Simulation summary

Calculations on the gas-phase dissociative ionization e⁻ + Si(OH)(OtBu)3 → Si(OH)(OtBu)2⁺ + OtBu + 2 e⁻ with B2GP-PLYP-D3(BJ)//ωB97X-D3(BJ) (remark: not checked against measurements) yield a thermodynamic threshold energy at 0 K of 11.09 eV.
Calculations on the reaction SF5Br(g) + e⁻ → SF5⁻(g) + Br(g) with PBE0-D3(BJ)//ωB97X-D3(BJ) (remark: not checked against measurements) yield a thermodynamic threshold energy at 0 K of -2.07 eV.
Calculations on the gas-phase dissociative ionization e⁻ + SnH2(NHMe2) → SnH2 + HNMe2⁺ + 2 e⁻ with PBE0-D3(BJ)//ωB97X-D3(BJ) (remark: not checked against measurements) yield a thermodynamic threshold energy at 0 K of 9.11 eV.
Calculations on the gas-phase dissociative electron attachment e⁻ + WOBr2 → WBr2⁻ + O with r2SCAN-D4//ωB97X-D3(BJ) (remark: not checked against measurements; a ground state's spin is unsure) yield a thermodynamic threshold energy at 0 K of 5.82 eV.
With B2GP-PLYP-D3(BJ)//ωB97X-D3(BJ), we obtain for the gas-phase dissociative electron attachment e⁻ + IrHF3 → IrHF2⁻ + F (remark: not checked against measurements) a thermodynamic threshold energy at 0 K of 0.34 eV.
With PBE0-D3(BJ)//ωB97X-D3(BJ), we obtain for the gas-phase dissociative electron attachment e⁻ + Ni(NMe2)2 → Ni(NMe2) + NMe2⁻ (remark: not checked against measurements; a ground state's spin is unsure) a thermodynamic threshold energy at 0 K of 2.49 eV.
Calculations on the gas-phase dissociative ionization e⁻ + Ir(allyl)2 → Ir(allyl)⁺ + allyl + 2 e⁻ with PBE0-D3(BJ)//ωB97X-D3(BJ) (remark: not checked against measurements) yield a thermodynamic threshold energy at 0 K of 10.57 eV.
Calculations on the reaction CrOF(g) + e⁻ → CrO(g) + F⁻(g) with B2GP-PLYP-D3(BJ)//ωB97X-D3(BJ) (remark: not checked against measurements; spin-contaminated) yield a thermodynamic threshold energy at 0 K of 2.38 eV.
With ωB97M-V//ωB97X-D3(BJ), we obtain for the reaction IrOBr(g) + e⁻ → IrBr(g) + O⁻(g) (remark: not checked against measurements; unsure, as CCSD(T) disagrees) a thermodynamic threshold energy at 0 K of 3.34 eV.
Calculations on the gas-phase dissociative electron attachment e⁻ + InMe(OMe) → InMe⁻ + OCH3 with ωB97M-V//ωB97X-D3(BJ) (remark: not checked against measurements) yield a thermodynamic threshold energy at 0 K of 1.69 eV.
With B2GP-PLYP-D3(BJ)//ωB97X-D3(BJ), we obtain for the gas-phase dissociative ionization e⁻ + Ga(OEt)3 → Ga(OEt)2⁺ + OEt + 2 e⁻ (remark: not checked against measurements; a structure keeps a stray imaginary mode) a thermodynamic threshold energy at 0 K of 10.80 eV.
With r2SCAN-D4//ωB97X-D3(BJ), we obtain for the gas-phase dissociative electron attachment e⁻ + Mo(EtCp)(CO)2 → Mo(EtCp)(CO)⁻ + CO (remark: not checked against measurements; a ground state's spin is unsure) a thermodynamic threshold energy at 0 K of 1.48 eV.
With CCSD(T)//ωB97X-D3(BJ), we obtain for the gas-phase dissociative electron attachment e⁻ + SnCp(OH) → Sn(OH)⁻ + Cp (remark: not checked against measurements) a thermodynamic threshold energy at 0 K of 1.88 eV.
Calculations on the reaction ZrO(OH)2(g) + e⁻ → Zr(OH)2⁻(g) + O(g) with r2SCAN-D4//ωB97X-D3(BJ) (remark: not checked against measurements) yield a thermodynamic threshold energy at 0 K of 7.09 eV.
With B2GP-PLYP-D3(BJ)//ωB97X-D3(BJ), we obtain for the gas-phase dissociative electron attachment e⁻ + ZrMe(OMe) → ZrMe⁻ + OCH3 (remark: not checked against measurements; a ground state's spin is unsure; spin-contaminated) a thermodynamic threshold energy at 0 K of 4.49 eV.
With B2GP-PLYP-D3(BJ)//ωB97X-D3(BJ), we obtain for the formation of the CO⁺/Ir(N2)⁻ ion pair in electron collisions with free Ir(CO)(N2) molecules (remark: not checked against measurements; a ground state's spin is unsure) a thermodynamic threshold energy at 0 K of 15.58 eV.